DFT results

Task: estimate the r2SCAN result for the (11-20) surface of Ba2MnTiO6 [R3m] (on: anion).
Answer: E_ads(H) on an anion -1.34 eV

Q: What does r2SCAN+U give for a (120)-oriented orthorhombic CaVO₃ surface [Pnma] (on: anion)?
A: The E_ads(H) on an anion is -0.64 eV.

Task: estimate the r2SCAN result for a (011)-oriented lithium antimonate surface [Pnna] (on: anion).
Answer: E_ads(H) on an anion -0.76 eV

Q: What does r2SCAN give for a (110)-oriented Pb₂HfO₆ surface [P4₂/mnm] (on: anion)?
A: The E_ads(H) on an anion is -2.27 eV.

Q: What does r2SCAN+U give for a (110)-oriented TaMo₂O₆ surface [P4₂nm]?
A: The E_ads(H) on an anion is -0.99 eV.

Q: What does r2SCAN+U give for a (012)-oriented MgNi₂O₄ surface [Pmma] (on: anion)?
A: The E_ads(H) on an anion is -2.10 eV.

Task: estimate the r2SCAN+U result for the (010) surface of KCa3CeV3O13 [P-1] (on: anion).
Answer: E_ads(H) on an anion -0.94 eV

Q: What does r2SCAN give for a (100)-oriented PbCeSi₂O₈ surface [I4̄m2] (on: anion)?
A: The E_ads(H) on an anion is -1.99 eV.

Task: estimate the r2SCAN result for a (21̄1)-oriented Sc₆HfNb₅O₂₄ surface [P1̄] (on: anion).
Answer: E_ads(H) on an anion -2.94 eV

Task: estimate the r2SCAN+U result for the (01-12) surface of Rh2Mo3O12 [R-3] (on: anion).
Answer: E_ads(H) on an anion -0.74 eV

Task: estimate the r2SCAN+U result for the (01-3) surface of Cs8Mo3O12(AsO4) [P1].
Answer: E_ads(H) on an anion -2.56 eV

Q: What does r2SCAN give for a (010)-oriented Ca₄Ni₃O₁₀ surface [P2₁/c] (on: anion)?
A: The E_ads(H) on an anion is -2.52 eV.

Q: What does r2SCAN+U give for the (100) surface of MnTi4GeO12 [Cmmm] (on: anion)?
A: The E_ads(H) on an anion is -2.85 eV.

Q: What does r2SCAN+U give for the (201) surface of ScTi3O8 [P-1] (on: anion)?
A: The E_ads(H) on an anion is -3.06 eV.

Q: What does r2SCAN+U with 2 eV on Cr give for a (101)-oriented Sr₃CrO₅ surface [P4/ncc] (on: anion, u: Cr 2)?
A: The E_ads(H) on an anion is -1.32 eV.

Q: What does r2SCAN+U give for a (010)-oriented Zn₂WO₄ surface [C2/c]?
A: The E_ads(H) on an anion is 0.25 eV.

Task: estimate the r2SCAN+U result for a (101)-oriented molybdenum trioxide surface [P2₁2₁2₁] (on: anion).
Answer: E_ads(H) on an anion -0.94 eV

Q: What does r2SCAN+U give for a (110)-oriented K₃MoO₅ surface [C2/c] (on: anion)?
A: The E_ads(H) on an anion is -2.83 eV.

Task: estimate the r2SCAN+U result for the (100) surface of CaMnGeO5 [C2/c] (on: anion).
Answer: E_ads(H) on an anion -2.11 eV

Task: estimate the r2SCAN result for a (111)-oriented fluorite ceria surface.
Answer: E_ads(H) on an anion -0.84 eV

Q: What does r2SCAN+U give for a (0001)-oriented Ba₂Sr₃V₃O₁₃ surface [P3̄]?
A: The E_ads(H) on an anion is 0.59 eV.

Task: estimate the r2SCAN+U result for a (001)-oriented CoVO₄ surface [C2/m] (on: anion).
Answer: E_ads(H) on an anion -1.79 eV

Q: What does r2SCAN+U give for a (112)-oriented Lu₂MgNiO₆ surface [P2₁/c] (on: anion)?
A: The E_ads(H) on an anion is -2.69 eV.

Task: estimate the r2SCAN result for the (02-21) surface of Ce8BiTh3O24 [P-3m1] (on: anion).
Answer: E_ads(H) on an anion -2.70 eV

Task: estimate the r2SCAN result for the (011) surface of Lu2CrO6 [P212121] (on: anion).
Answer: E_ads(H) on an anion -2.39 eV

Task: estimate the r2SCAN result for the (001) surface plane of Ba₆Mo₅O₂₀(AsO₄) [P1̄] (on: anion).
Answer: E_ads(H) on an anion -2.52 eV

Q: What does r2SCAN+U give for a (110)-oriented ScWO₅ surface [C2/c] (on: anion)?
A: The E_ads(H) on an anion is -3.03 eV.

Task: estimate the r2SCAN result for a (001)-oriented RbTl₃Ca₈CoTa₉NbSbO₃₉ surface [P1] (on: anion).
Answer: E_ads(H) on an anion -0.92 eV

Q: What does r2SCAN give for a (0001)-oriented GdTa₇O₁₉ surface [P6̄c2]?
A: The E_ads(H) on an anion is -0.17 eV.